Simulation summary

compound  space group  system  method  remark  result  experimental value
Ca₂Ga₂S₅  P-3m1, no. 164  -  r2SCAN+rVV10  -  volume 22.5 Å³ per atom  -
magnesium scandium selenide spinel  -  -  r2SCAN+rVV10  -  heat of formation -1.83 eV/atom  -
(110)-oriented Ir₄Ru₅ surface  I4/mmm, no. 139  -  r2SCAN  -  surface formation energy 3.19 J/m^2  -
Ca₃Ga₂N₄  C2/c, no. 15  -  r2SCAN  -  bulk elastic modulus 117 GPa  -
LaO₆SbSn  P312, no. 149  -  r2SCAN  -  shear modulus G 58 GPa; Young's modulus 153 GPa  -
ZrSn(BO3)2  R-3  -  HSE06  -  total magnetic moment per atom 0.00 μ_B/atom  -
sodium ditellurite  C2/c, no. 15  -  r2SCAN  -  bulk elastic modulus 34 GPa  -
BaLa2O2  P-3m1  (12-32) surface  r2SCAN  perhaps lowered by a distortion  surface formation energy 0.52 J/m^2  -
AsCoHfZr  P2₁/m, no. 11  -  r2SCAN  -  mass density 9.63 g/cm^3; E_compound − E_competing phases 71 meV atom⁻¹; N(EF) 0.57 per eV per atom  -
(102)-oriented Cu₂S₂SiTe₂Zn surface  P1, no. 1  -  HSE06, as a correction to r2SCAN+rVV10  -  ionisation energy calculated with HSE06 5.73 eV; EA (HSE06) 3.48 eV  -
Cu₂GaPd  P4/mmm, no. 123  -  r2SCAN+rVV10  -  volume 12.8 Å³ per atom  -
ordered YTe₀.₂Se₀.₈  R-3m, no. 166  -  r2SCAN+rVV10  -  mean surface energy of the equilibrium morphology 0.744 J/m^2; flatness of the equilibrium crystal habit 1.02; particle elongation (Gibbs–Wulff construction) 1; equilibrium crystal shape (ECS) sphericity Ψ 0.85; formation energy E_f of 5 nm NPs -1.773 eV/atom  -
Zn2SiO4  I-42d  -  HSE06  -  calculated minimum vertical gap between the valence and conduction bands 4.81 eV  Zn2SiO4 (willemite, R-3): band gap = 5.4 eV
CHf₄N₃  R-3m, no. 166  -  r2SCAN  -  total magnetic moment per atom 0.00 μ_B/atom  -
Gd2Pd2Cd  P4/mbm  (210) surface  r2SCAN  -  surface formation energy 1.22 J/m^2  -
ordered ZnSe₀.₇₅S₀.₂₅  I-42m, no. 121  -  derived from HSE06, and from the study of doping limits (r2SCAN+rVV10, against HSE06's band edges)  -  width of the Fermi-level window between the doping limits 3.12 eV  -
(01-11)-oriented NTaTi surface  P3m1, no. 156  -  r2SCAN  on the TiN side of (01−11)  dissociative adsorption barrier of gas-phase CO₂ (r2SCAN) 0.00 eV  -
C₂SiV₅  I4/mcm, no. 140  isolated Sc solute atom  r2SCAN  -  Sc solution enthalpy 0.56 eV; ΔH_sol(Sc) at saturation 1.12 eV; volume change per Sc solute atom 6.3 Å^3  -
pyrochlore lanthanum stannate  -  -  DD-RSH-CAM with spin-orbit coupling  -  calculated excess of the smallest direct bandgap over the fundamental bandgap at the DD-RSH-CAM level 0.00 eV  -
perovskite calcium zirconium sulfide  -  -  HSE06  -  calculated minimum vertical gap between the valence and conduction bands 2.03 eV; mass density 3.41 g/cm^3; E_compound − E_competing phases 45 meV atom⁻¹  -
Ce₃Ge₇Ni₂  Cmmm, no. 65  -  r2SCAN  -  maximum local magnetic moment 0.93 μB; spontaneous magnetization 0.00 T; absolute DOS spin polarization at EF 0.00 %; lowest energy among non-FM spin configurations, referenced to FM -26 meV per magnetic atom  -
In2BiTe  R-3m  -  r2SCAN  -  bulk elastic modulus 47 GPa  -
Th3Si2S  Immm  -  r2SCAN  93% if the elements aren't told apart  Wulff area ratio A_{hkl}/A_total for the dominant form 62 %  -
CGa₃N₃Si  Pm, no. 6  neutral V_Ga center, Ga-rich chemical potentials  r2SCAN  -  defect formation enthalpy ΔHf 6.60 eV  -
monoclinic Nb6C5  C2/m  interstitial O  r2SCAN  -  binding energy (BE) of one additional O atom 2.97 eV; volume occupied by a single inserted O atom 2.1 Å^3; change in total cell magnetisation on addition of one oxygen atom 0.00 μB  -
(20-1)-oriented Ag₂HgPbS₂Se₂ surface  C2, no. 5  -  r2SCAN+rVV10  -  surface formation energy 0.36 J/m^2  -
CaGa₃Mg  I-4m2, no. 119  -  r2SCAN  -  heat of formation -0.44 eV/atom  -
pyrochlore In₂O₇Pt₂  -  -  HSE06  -  calculated E_gap 3.82 eV  -
Gd3Sn  Pm-3m  -  r2SCAN  -  maximum local magnetic moment 7.64 μB; spontaneous magnetization 2.39 T; absolute DOS spin polarization at EF 46 %; lowest energy among non-FM spin configurations, referenced to FM 51 meV per magnetic atom  -
(001)-oriented Cu₂GeTe₄Tl₂ surface  Ibam, no. 72  -  r2SCAN  -  surface formation energy 0.30 J/m^2  -
MoPdZr₂  Fm-3m, no. 225  -  r2SCAN+rVV10  -  heat of formation -0.35 eV/atom  -
Ta3Sb  Pm-3n  (211) surface  r2SCAN  -  surface formation energy 2.06 J/m^2  -